DFT results

Calculations on tetragonal Pd4Au3Ge (I4/mmm) with r²SCAN yield a plasma frequency ωp of 5.16 eV, an rms Fermi velocity ⟨v_F²⟩^(1/2) of 6.24 ×10⁵ m/s, a product of electrical resistivity ρ and carrier mean free path λ of 12.6 ×10⁻¹⁶ Ω m², an ωp,min of 4.96 eV, a maximum Drude plasma frequency of 5.53 eV and a product of bulk resistivity and mean free path (ρ0λ) along the optimal axis of 12.1 ×10⁻¹⁶ Ω m².

With r²SCAN+rVV10, we obtain for trigonal Ca9Bi3N2 (P-3m1) a plasma frequency ωp of 2.11 eV, an rms Fermi velocity ⟨v_F²⟩^(1/2) of 4.42 ×10⁵ m/s, a product of electrical resistivity ρ and carrier mean free path λ of 51.5 ×10⁻¹⁶ Ω m², an ωp,min of 1.84 eV, a maximum Drude plasma frequency of 2.23 eV and a product of bulk resistivity and mean free path (ρ0λ) along the optimal axis of 46.3 ×10⁻¹⁶ Ω m².

Calculations on monoclinic MgGa2As2 (P2/m) with r²SCAN yield a plasma frequency ωp of 0.85 eV, an rms Fermi velocity ⟨v_F²⟩^(1/2) of 3.12 ×10⁵ m/s, a product of electrical resistivity ρ and carrier mean free path λ of 288 ×10⁻¹⁶ Ω m², an ωp,min of 0.75 eV, a maximum Drude plasma frequency of 0.98 eV and a product of bulk resistivity and mean free path (ρ0λ) along the optimal axis of 220 ×10⁻¹⁶ Ω m².

With r²SCAN, we obtain for monoclinic ZrNb5C5 (C2/m) a plasma frequency ωp of 3.49 eV, an rms Fermi velocity ⟨v_F²⟩^(1/2) of 4.22 ×10⁵ m/s, a product of electrical resistivity ρ and carrier mean free path λ of 18.6 ×10⁻¹⁶ Ω m², an ωp,min of 2.95 eV, a maximum Drude plasma frequency of 3.82 eV and a product of bulk resistivity and mean free path (ρ0λ) along the optimal axis of 16.3 ×10⁻¹⁶ Ω m².

With r²SCAN, we obtain for tetragonal ScRh2Si (I4/mmm) a plasma frequency ωp of 4.90 eV, an rms Fermi velocity ⟨v_F²⟩^(1/2) of 7.01 ×10⁵ m/s, a product of electrical resistivity ρ and carrier mean free path λ of 14.7 ×10⁻¹⁶ Ω m², an ωp,min of 2.13 eV, a maximum Drude plasma frequency of 7.94 eV and a product of bulk resistivity and mean free path (ρ0λ) along the optimal axis of 5.79 ×10⁻¹⁶ Ω m².

With r²SCAN, we obtain for orthorhombic V5Zn (Cmmm) a plasma frequency ωp of 2.84 eV, an rms Fermi velocity ⟨v_F²⟩^(1/2) of 2.31 ×10⁵ m/s, a product of electrical resistivity ρ and carrier mean free path λ of 15.3 ×10⁻¹⁶ Ω m², an ωp,min of 2.21 eV, a maximum Drude plasma frequency of 3.65 eV and a product of bulk resistivity and mean free path (ρ0λ) along the optimal axis of 9.76 ×10⁻¹⁶ Ω m².

Calculations on orthorhombic ScRu2Si2 (Pbcm) with r²SCAN yield a plasma frequency ωp of 0.69 eV, an rms Fermi velocity ⟨v_F²⟩^(1/2) of 1.79 ×10⁵ m/s, a product of electrical resistivity ρ and carrier mean free path λ of 225 ×10⁻¹⁶ Ω m², an ωp,min of 0.59 eV, a maximum Drude plasma frequency of 0.81 eV and a product of bulk resistivity and mean free path (ρ0λ) along the optimal axis of 208 ×10⁻¹⁶ Ω m².

With r²SCAN, we obtain for CaAg7Ga5 (Imm2) a plasma frequency ωp of 4.77 eV, an rms Fermi velocity ⟨v_F²⟩^(1/2) of 7.07 ×10⁵ m/s, a product of electrical resistivity ρ and carrier mean free path λ of 16.9 ×10⁻¹⁶ Ω m², an ωp,min of 3.58 eV, a maximum Drude plasma frequency of 5.30 eV and a product of bulk resistivity and mean free path (ρ0λ) along the optimal axis of 13.6 ×10⁻¹⁶ Ω m².

Calculations on cubic KZn13 (Fm-3c) with r²SCAN yield a plasma frequency ωp of 3.62 eV, an rms Fermi velocity ⟨v_F²⟩^(1/2) of 8.18 ×10⁵ m/s and a product of electrical resistivity ρ and carrier mean free path λ of 31.3 ×10⁻¹⁶ Ω m².

With r²SCAN, we obtain for monoclinic Gd2AlGe2 (C2/c) a plasma frequency ωp of 3.34 eV, an rms Fermi velocity ⟨v_F²⟩^(1/2) of 6.56 ×10⁵ m/s, a product of electrical resistivity ρ and carrier mean free path λ of 31.1 ×10⁻¹⁶ Ω m², an ωp,min of 2.24 eV, a maximum Drude plasma frequency of 4.33 eV and a product of bulk resistivity and mean free path (ρ0λ) along the optimal axis of 20.6 ×10⁻¹⁶ Ω m².

With r²SCAN, we obtain for monoclinic La3MgC4 (C2/m) a plasma frequency ωp of 3.20 eV, an rms Fermi velocity ⟨v_F²⟩^(1/2) of 3.79 ×10⁵ m/s, a product of electrical resistivity ρ and carrier mean free path λ of 19.6 ×10⁻¹⁶ Ω m², an ωp,min of 2.97 eV, a maximum Drude plasma frequency of 3.42 eV and a product of bulk resistivity and mean free path (ρ0λ) along the optimal axis of 16.8 ×10⁻¹⁶ Ω m².

With r²SCAN, we obtain for rhombohedral LaScS2 (R3m) a plasma frequency ωp of 2.42 eV, an rms Fermi velocity ⟨v_F²⟩^(1/2) of 4.21 ×10⁵ m/s, a product of electrical resistivity ρ and carrier mean free path λ of 36.9 ×10⁻¹⁶ Ω m², an ωp,min of 1.82 eV, a maximum Drude plasma frequency of 2.67 eV and a product of bulk resistivity and mean free path (ρ0λ) along the optimal axis of 31.4 ×10⁻¹⁶ Ω m².

Calculations on monoclinic V6O7F5 (C2) with r²SCAN+U yield a plasma frequency ωp of 0.29 eV, an rms Fermi velocity ⟨v_F²⟩^(1/2) of 0.49 ×10⁵ m/s, a product of electrical resistivity ρ and carrier mean free path λ of 306 ×10⁻¹⁶ Ω m², an ωp,min of 0.22 eV, a maximum Drude plasma frequency of 0.38 eV and a product of bulk resistivity and mean free path (ρ0λ) along the optimal axis of 195 ×10⁻¹⁶ Ω m².

Calculations on tetragonal CaRh4Zn8 (I4/mmm) with r²SCAN yield a plasma frequency ωp of 5.44 eV, an rms Fermi velocity ⟨v_F²⟩^(1/2) of 7.41 ×10⁵ m/s, a product of electrical resistivity ρ and carrier mean free path λ of 12.9 ×10⁻¹⁶ Ω m², an ωp,min of 3.93 eV, a maximum Drude plasma frequency of 6.06 eV and a product of bulk resistivity and mean free path (ρ0λ) along the optimal axis of 10.6 ×10⁻¹⁶ Ω m².

Calculations on LaMgPd (Pmma) with r²SCAN yield a plasma frequency ωp of 2.65 eV, an rms Fermi velocity ⟨v_F²⟩^(1/2) of 3.15 ×10⁵ m/s, a product of electrical resistivity ρ and carrier mean free path λ of 23.5 ×10⁻¹⁶ Ω m², an ωp,min of 2.34 eV, a maximum Drude plasma frequency of 3.03 eV and a product of bulk resistivity and mean free path (ρ0λ) along the optimal axis of 18.4 ×10⁻¹⁶ Ω m².

With r²SCAN, we obtain for Ba2Au4Zn3In (P-4m2) a plasma frequency ωp of 4.06 eV, an rms Fermi velocity ⟨v_F²⟩^(1/2) of 5.82 ×10⁵ m/s, a product of electrical resistivity ρ and carrier mean free path λ of 18.8 ×10⁻¹⁶ Ω m², an ωp,min of 3.15 eV, a maximum Drude plasma frequency of 4.45 eV and a product of bulk resistivity and mean free path (ρ0λ) along the optimal axis of 15.5 ×10⁻¹⁶ Ω m².